Computed values

- CSe (Pnma), at 0.5 GPa: r2SCAN+D3(BJ) theoretical minimum direct energy gap 2.510 eV
- HfMgO₃ (R3̄): N12-SX theoretical minimum direct energy gap 6.927 eV
- HfSeH₂ (R3m), -0.75% biaxial strain in the (0001) plane: HSE06 hybrid DFT theoretical minimum direct energy gap 1.291 eV, strain energy per atom 1.283 meV per atom, average in-plane stress (tensile positive) -2.335 GPa
- KCuH2 (C2/m), +1% uniaxial strain along [001]: HSE06 hybrid DFT theoretical minimum direct energy gap 2.588 eV